Computed values

NbTlO₄ (space group P2/c) by HSE06 => computed band gap Eg 3.56 eV
CuAgO₂ (space group P6₃/mmc) by r2SCAN => volumetric mass density 7.22 g/cm³, energy relative to competing phases -48 meV atom⁻¹, crystal binding energy relative to isolated atoms 3.62 eV per atom
Zr2PTe2 (space group P-3m1) by r2SCAN => net magnetic moment μ 0.00 Bohr magnetons per atom
Ca2ScNbO6 (space group P21/c) by r2SCAN => volumetric mass density 4.28 g/cm³, energy relative to competing phases -25 meV atom⁻¹, crystal binding energy relative to isolated atoms 6.59 eV per atom
GeO₂ doped to 10^16 cm⁻³ with aluminum, grown at 1300 °C in 10^−0.5 bar of hydrogen with the anion chemical potential a fraction 1 of the way from the anion-poor to the anion-rich limit, and subsequently annealed at 900 °C by HSE (33% exact exchange) with charged-cell correction (remark: hydrogen from H2 or its compound with the anion, whichever gives it the lower chemical potential) => acceptor level above the valence band maximum 0.692 eV
Rh₂YLa₂ (space group R-3), (0001)-oriented surface by r²SCAN+rVV10 => surface energy per unit area 1.11 J m-2
Ir₂GeTe (space group P3m1) by r2SCAN => E_f 0.20 eV per atom
NpSiTe (space group P2₁/m) by r2SCAN (remark: the magnetic order is undecided) => net magnetic moment μ 0.00 Bohr magnetons per atom